Simulation summary

With r2SCAN+SOC, we obtain for the (110) Ga3PdSc4 surface (P4/mmm) (11.7 Å film) a N(E) within ~0.2 eV of E_F of 0.622 states/eV per atom.
With HISS, we obtain for the (101) surface of Ta5Mo4Pt (P4/mmm) (9.5 Å film) a N(E) within ~0.2 eV of E_F of 0.610 states/eV per atom.